Simulation summary

Task: estimate the r²SCAN+rVV10 result for Ba6Bi2SbI3 (space group C2/m).
Answer: computed minimum direct energy gap 1.17 eV and computed band gap with SOC 0.72 eV

Q: What does HSE06 give for C₁₀H₁₀O₃ (space group P1̄)?
A: The computed minimum direct energy gap is 3.18 eV and the computed band gap with SOC is 3.05 eV.

Q: What does HSE06 give for AlAs₃O₉ (space group Cc)?
A: The computed minimum direct energy gap is 4.96 eV and the computed band gap with SOC is 4.94 eV.

Task: estimate the HSE06 result for Tl₃Ba₂PaS₆ (space group C2/m).
Answer: computed minimum direct energy gap 2.76 eV, computed band gap with SOC 2.57 eV and computed lowest direct bandgap including spin-orbit interaction 2.66 eV

Task: estimate the r2SCAN result for CaSeO4 (space group I41/amd).
Answer: computed minimum direct energy gap 4.50 eV

Q: What does HSE06 give for Ho2Ru2O7 (space group Fd-3m) (remark: 4f levels left out)?
A: The computed minimum direct energy gap is 1.77 eV.

Q: What does HSE06 give for C₁₆H₁₀Br₂F₄N₂ (space group P1̄)?
A: The computed minimum direct energy gap is 3.89 eV and the computed band gap with SOC is 3.75 eV.

Q: What does HSE06 give for K₂RuCl₂F₄ (space group C2/m)?
A: The computed minimum direct energy gap is 2.27 eV.